Calculations on gaseous Rh(CO)(NO) (name: carbonyl(nitrosyl)rhodium) with ωB97X-D3(BJ) yield a ZPE correction of 0.417 eV, a minimum harmonic frequency ω_min of 79 cm⁻¹ and a highest ν_harm of 2142 cm⁻¹.
With ωB97X-D3(BJ), we obtain for gaseous BCl(PH3)⁺ (doublet, cation of: chloro(phosphine)boron) a ZPE correction of 0.863 eV, a minimum harmonic frequency ω_min of 104 cm⁻¹ and a highest ν_harm of 2572 cm⁻¹.
With ωB97X-D3(BJ), we obtain for gaseous TaBr (name: tantalum monobromide) (remark: a ground state's spin is unsure) a ZPE correction of 0.017 eV and an ω_harm of 275 cm⁻¹.
With ωB97X-D3(BJ), we obtain for gaseous SiMeBr (name: bromo(methyl)silicon) a ZPE correction of 1.005 eV, a minimum harmonic frequency ω_min of 91 cm⁻¹ and a highest ν_harm of 3141 cm⁻¹.
Calculations on gaseous SbH(NHMe)2 (name: hydridobis(methylamido)antimony) with ωB97X-D3(BJ) yield a ZPE correction of 3.152 eV.
With ωB97X-D3(BJ), we obtain for gaseous c-C3F6⁻ (doublet, anion of: hexafluorocyclopropane) a ZPE correction of 0.778 eV.
Calculations on gaseous Cu(acac)(NCMe)⁺ (doublet, cation of: (acetonitrile)(acetylacetonato)copper) with ωB97X-D3(BJ) yield a ZPE correction of 4.393 eV.
Calculations on gaseous La(iPrCp) (name: (isopropylcyclopentadienyl)lanthanum) with ωB97X-D3(BJ) (remark: a ground state's spin is unsure) yield a ZPE correction of 4.600 eV.
Calculations on gaseous Co(O2CH) (name: (formato)cobalt) with ωB97X-D3(BJ) yield a ZPE correction of 0.634 eV, a minimum harmonic frequency ω_min of 253 cm⁻¹ and a highest ν_harm of 3058 cm⁻¹.
Calculations on gaseous IrMeF⁺ (singlet, rearranged, cation of: fluoro(methyl)iridium) with ωB97X-D3(BJ) yield a ZPE correction of 0.908 eV, a minimum harmonic frequency ω_min of 182 cm⁻¹ and a highest ν_harm of 3231 cm⁻¹.
With ωB97X-D3(BJ), we obtain for gaseous GeCl2(py)⁺ (doublet, cation of: dichloro(pyridine)germanium) a ZPE correction of 2.594 eV.
Calculations on gaseous GaF2⁺ (singlet, cation of: gallium difluoride) with ωB97X-D3(BJ) yield a ZPE correction of 0.125 eV.